Simulation summary

ZnS (space group Cm), neutral Zn vacancy (site 6 of 7), supercell of 42 atoms, under zinc-rich conditions by PET-OMat-S+D3(BJ) (machine-learned potential) -> E_f 3.83 eV
Co (space group Fm3̄m), substitutional Ni, dopant: Ni, 6.25% by DFT-PBE -> a-axis length 3.516 Å, average nearest-neighbor distance at the 12-coordinate dopant site 2.489 Å, relative change in volume per atom 0.182 %
SbAs (space group R3m), neutral C in an interstitial position, supercell of 32 atoms, under arsenic-rich conditions by LAK (remark: doubtful: it includes the strain energy of another functional's geometry) -> E_f 3.60 eV
SrAgSF (space group P4/nmm), (100) surface, 4.0 Å film by PET-OMat-S (machine-learned potential) -> E_surf 0.51 J m⁻²
rock-salt InP (space group Fm-3m), Si substituting for P, 1 in 16 by DFT (r2SCAN) (remark: doubtful) -> DOS near EF (about ±0.4 eV) 0.439 states/eV per atom
TaW₂ (space group Fmmm), (001) surface, film 20.3 angstroms in thickness by DFT-PBEsol -> E_surf 3.48 J m⁻²
Sr2Ir3O8 (space group R-3m) by DFT-PBE (remark: doubtful: it includes the strain energy of another functional's geometry) -> formation energy -1.52 eV/atom
HfS₃, free-standing 2D crystal by DFT-PBE -> ionization potential (IP) 5.99 eV
SrCa₅ (space group C2/m), La substitutional on Sr, 1 out of 6 by vdW-DF-cx -> DOS near EF (about ±0.4 eV) 1.169 states/eV per atom
TaVN2 (space group Imm2), (100) surface, 8.5 Å film by SevenNet-l3i5 (machine-learned potential) -> E_surf 2.52 J m⁻²
ZnCdTe2 (space group P4/mmm) by DFT (r2SCAN) -> DOS near EF (about ±0.4 eV) 0.338 states/eV per atom, formation energy referenced to the Fm3̄m phases of CdTe and ZnTe 35.29 meV per atom
delafossite AgInO2 (space group R-3m), Mg substituting for Ag, 1 in 7 by DFT-PBEsol -> a-axis length 3.286 Å, c 18.79 Å, average nearest-neighbor distance at the 2-coordinate dopant site 1.924 Å, relative change in volume per atom 0.439 %
skutterudite FeSb₃, Bi substitutional on Sb, 1 out of 24 by DFT-PBEsol -> DOS near EF (about ±0.4 eV) 0.740 states/eV per atom, spin polarization P close to the Fermi level -57.37 %, cell spin magnetic moment 7.229 Bohr magnetons, largest local magnetic moment (spin contribution) 0.884 Bohr magnetons
YScInN₃ (space group P3m1), neutral Y vacancy, 24 atoms per supercell by DFT-PBEsol -> mean outward displacement of first-shell atoms from the defect site 0.136 Å, largest displacement magnitude among host-lattice atoms 0.163 Å
ordered In₀.₅Ga₀.₅Se (space group Cm) by PBE+D3(BJ) -> mean interlayer d-spacing 8.153 Å
IrAl₃ (space group Pm3̄m), (111) surface, film 11.1 angstroms in thickness by revPBE -> calculated bandgap energy 0.00 eV
vacancy-ordered double perovskite Cs₂TeI₆, (111) surface, film 13.4 angstroms in thickness by DFT (LDA) -> conduction band minimum below the vacuum level 4.53 eV
Cu₂Al₃ (space group I4/mmm) by DFT-PBEsol -> calculated bandgap energy 0.00 eV
ordered Ga₀.₅Al₀.₅P₀.₅Sb₀.₅, (112̄0)-oriented slab, slab thickness of about 8 Å, indexed in the ordered cell, Sb atoms nearest the surface replaced with N by PBE+D3(BJ) -> ionization potential (IP) 5.24 eV
NbSe₂ (space group P6₃/mmc) by DFT (LDA) -> DOS near EF (about ±0.2 eV) 0.832 states/eV per atom
InGa2AlO6 (space group R3), Pb substituting for In, 1 in 4 by DFT (LDA) -> largest local magnetic moment (spin contribution) 0.235 Bohr magnetons
ordered Sn₀.₂₅Ge₀.₇₅S₁.₅Se₀.₅ (space group P1) by r2SCAN+D3(BJ) -> volume 25.4 Å3/atom
B₂NP (space group R3m), (112̄0) surface, film 5.8 angstroms in thickness by DFT-PBEsol -> conduction band minimum below the vacuum level 4.26 eV
alpha′-Ag₃In, Cu substitutional on Ag, 1 out of 24 by DFT (r2SCAN) -> a-axis length 4.172 Å, average nearest-neighbor distance at the 12-coordinate dopant site 2.906 Å, relative change in volume per atom -0.967 %